Simulation summary

Within RPBE, D022 Al3V (D022 structure) (remark: not checked against measurements) is found to have a λ of 0.101, an electron–phonon transport coupling parameter λtr for current along a of 0.102, a transport EPC constant λtr (c axis) of 0.119 and a logarithmic mean phonon energy, ω_log of 32.2 meV.

Within LAK on r2SCAN geometries, an O atom (bonded to 1 In and 2 Zn; to 2 In and 2 Zn without the defect; 3.23 Å from the defect) at interstitial H (charge -1; as a hydroxyl; nearest metals Zn at 2.7 Å, In at 2.8 Å, In at 2.8 Å, In at 2.8 Å and Zn at 2.9 Å) in amorphous oxide with a metal composition of In:Ga:Zn = 5:1:3 (remark: such values missed their lab check; a learned potential made the glass; it may ionize in a larger cell; metals trap two of the electrons, and in HSE06 such forms are almost never as stable as charge +1; includes a lasting rearrangement of the glass; the sign means little, as η is near 1) is found to have a ¹⁷O quadrupolar coupling constant C_Q of 3.66 MHz.

OH elimination from gaseous Al(OH)3⁺ yielding Al(OH)2⁺ was studied in ωB97M-V//ωB97X-D3(BJ) (remark: not checked against measurements; a structure keeps a stray imaginary mode), where its dissociation energy at 0 K equals 1.77 eV.

SSCl⁻ formation by electron attachment to gas-phase S2Cl2 with loss of a neutral chlorine atom (parent molecule: disulfur dichloride) was studied in ωB97M-V//ωB97X-D3(BJ) (remark: not checked against measurements; a ground state's spin is unsure), where its thermochemical onset at 0 K equals -0.05 eV.